Computed values

DD-PBE0 on HSE06 geometries predicts that Si_i in zinc blende SiGe (an ordered alloy, charge +1, spin 1/2, about C1 symmetry, nucleus: Si with 5 Ge at 2.37 to 2.69 Å, 4.88 Å from the atom with the most spin) (remark: this charge is never the stable one; sensitive to the k-mesh; rough, as it's sensitive to the k-mesh; the isotropic part lacks core polarization) has an isotropic hyperfine interaction with the ²⁹Si nucleus of -18.5 MHz and a ²⁹Si anisotropic HFCC A_aniso (A∥ = A_iso + 2A_aniso) of -3.74 MHz.
DD-PBE0 on HSE06 geometries predicts that Zn on Si's site next to interstitial H in diamond cubic Si (Fd-3m) (charge 0, spin 1/2, about C1 symmetry, nucleus: Si with 4 Si at 2.36 to 2.37 Å, 7.77 Å from the atom with the most spin) (remark: probably depends on the cell's size; the isotropic part lacks core polarization) has an isotropic hyperfine interaction with the ²⁹Si nucleus of -6.42 MHz and a ²⁹Si anisotropic HFCC A_aniso (A∥ = A_iso + 2A_aniso) of -3.48 MHz.
PBEsol on HSE06 geometries predicts that B_Si in low quartz (SiO2) (charge 0, spin 1/2, about C1 symmetry, nucleus: Si with 4 O at 1.61 to 1.62 Å, 4.18 Å from the atom with the most spin) (remark: the isotropic part lacks core polarization) has an isotropic hyperfine interaction with the ²⁹Si nucleus of 1.48 MHz and a ²⁹Si anisotropic HFCC A_aniso (A∥ = A_iso + 2A_aniso) of -0.17 MHz.
DD-PBE0 on HSE06 geometries predicts that O on C's site next to P on Si's site in 4H-SiC (P63mc) (4H polytype, charge +2, spin 1/2, on the hexagonal site of C and the quasi-cubic site of Si, about Cs symmetry, nucleus: Si with 4 C at 1.86 to 1.91 Å, 2.9 Å from the atom with the most spin, mean of 2 alike) (remark: the isotropic part lacks core polarization) has an isotropic hyperfine interaction with the ²⁹Si nucleus of -38.4 MHz and a ²⁹Si anisotropic HFCC A_aniso (A∥ = A_iso + 2A_aniso) of -4.15 MHz.
HSE06 predicts that the (V_O–Al_Si) defect complex in sinoite (Si2N2O) (charge 0, spin 1/2, about C1 symmetry, nucleus: Si with 1 O at 1.62 Å and 3 N at 1.72 to 1.74 Å, 3.02 Å from the atom with the most spin) (remark: this charge is never the stable one; the isotropic part lacks core polarization) has an isotropic hyperfine interaction with the ²⁹Si nucleus of -11.9 MHz and a ²⁹Si anisotropic HFCC A_aniso (A∥ = A_iso + 2A_aniso) of -1.33 MHz.
r2SCAN on HSE06 geometries gives the (V_Si–V_O) defect complex in HfSiO4 (I4_1/amd) (charge -1, spin 1/2, about C1 symmetry, nucleus: Si with 4 O at 1.62 to 1.63 Å, 5.46 Å from the atom with the most spin) (remark: this charge is never the stable one; the isotropic part lacks core polarization) an isotropic hyperfine interaction with the ²⁹Si nucleus of -0.90 MHz and a ²⁹Si anisotropic HFCC A_aniso (A∥ = A_iso + 2A_aniso) of -0.21 MHz.
r2SCAN on HSE06 geometries gives C_Si in beta-Si3N4 (charge -1, spin 1/2, about C1 symmetry, nucleus: Si with 4 N at 1.72 to 1.74 Å, 2.52 Å from the atom with the most spin) (remark: this charge is never the stable one; the isotropic part lacks core polarization) an isotropic hyperfine interaction with the ²⁹Si nucleus of -66.9 MHz and a ²⁹Si anisotropic HFCC A_aniso (A∥ = A_iso + 2A_aniso) of -3.61 MHz.